Computed values

[PBEsol] Si: silicon with 1 Ge and 1 Sb added, and 3 Si removed, in charge state −1, structure e4d7e5: energy relative to the starting structure = -0.79 eV
[r2SCAN] HfO2: the (−111) surface of monoclinic HfO2 with 1 O and 4 H added, structure bf6a74: energy relative to the starting structure = -2.54 eV
[PBEsol] CdTe: CdTe with 1 As and 3 Se added, and 3 Te removed, in charge state +1, structure c72f95: energy relative to the starting structure = 0.15 eV